[GGA-PBE] Mg-Al compound MgAl2 (space group Fd-3m), +0.75% biaxial strain in the (001) plane: wavenumber of the lowest-lying optical phonon at the Brillouin zone centre (negative if imaginary) = 113.9 cm⁻¹
[bond-order (force field)] CdZnTe2 (cadmium zinc telluride) (space group P-4m2), -1% uniaxial strain along [100]: wavenumber of the lowest-lying optical phonon at the Brillouin zone centre (negative if imaginary) = 88.70 cm⁻¹
[PET-OMAD-S (machine-learned potential)] GeSi3 (space group P3m1): wavenumber of the lowest-lying optical phonon at the Brillouin zone centre (negative if imaginary) = 77.17 cm⁻¹
[LDA] InGaSb2 (indium gallium antimonide) (space group P3m1), at 0.5 GPa: wavenumber of the lowest-lying optical phonon at the Brillouin zone centre (negative if imaginary) = 31.46 cm⁻¹
[GGA-PBEsol] caesium sulphide (space group P6_3/mmc): wavenumber of the lowest-lying optical phonon at the Brillouin zone centre (negative if imaginary) = 21.59 cm⁻¹, average high-frequency dielectric constant = 4.538
[rigid-ion Morse (force field)] Sn2GeSiO8 (space group P-4m2): wavenumber of the lowest-lying optical phonon at the Brillouin zone centre (negative if imaginary) = 26.89 cm⁻¹
[GGA-PBE] orthorhombic magnesium silicon nitride: wavenumber of the lowest-lying optical phonon at the Brillouin zone centre (negative if imaginary) = 214.0 cm⁻¹, average high-frequency dielectric constant = 4.351, static refractive index n(0) averaged over directions = 2.086
[MACE-MPA-0 (machine-learned potential)] Fe-Co-Ni compound Fe6CoNi (space group P4/mmm): wavenumber of the lowest-lying optical phonon at the Brillouin zone centre (negative if imaginary) = 144.4 cm⁻¹